DFT results

NaLuO2 (R-3m) | r²SCAN | modulus of rigidity 66.3 GPa | tensile modulus 162 GPa
GaSn2Ge2 (I-4) | r²SCAN+rVV10 | modulus of rigidity 18 GPa | tensile modulus 48 GPa
KBa2Sb2O7 (I4/mmm) | r²SCAN | modulus of rigidity 63 GPa | tensile modulus 159 GPa
Cu2GeO3 (Cmc2_1) | r²SCAN+U | modulus of rigidity 20 GPa | tensile modulus 51 GPa
Lu4B6O15 (R3) | r²SCAN | modulus of rigidity 36 GPa | tensile modulus 93 GPa
Cu4Ga3Ge (R3) | r²SCAN | modulus of rigidity 20 GPa | tensile modulus 56 GPa
Nb4VO5 (P4/mmm) | PBEsol | modulus of rigidity 154 GPa | tensile modulus 387 GPa
MgHf3B8 (P6/mmm) | r²SCAN | modulus of rigidity 180 GPa | tensile modulus 424 GPa
RaBa2PbTe4 (Cmmm) | r²SCAN | modulus of rigidity 18 GPa | tensile modulus 46 GPa
NaC4 (Immm) | r²SCAN+rVV10 | modulus of rigidity 55 GPa | tensile modulus 132 GPa
LiSi3B6 (Cmce) | r²SCAN | modulus of rigidity 111 GPa | tensile modulus 263 GPa
Ag5Te4 (Pmm2) | r²SCAN | modulus of rigidity 9 GPa | tensile modulus 24 GPa